Simulation summary

1. Mo(110), with half a layer of O in threefold hollows (2×1), surface Mo atom (bonded to 2 O and 10 Mo, and to N of the adsorbate; 1.0 Å below the adsorbate-free surface's top heavy atom) beside intact adsorbed ZrCp(NMe2)3, coverage 0.89 per nm²: r2SCAN on r2SCAN+rVV10 geometries (remark: at best metastable, as a reacted form is lower) ground-state Bader charge of Mo 0.69 e, Mo Bader charge (core-hole state, incl. hole charge) 0.23 e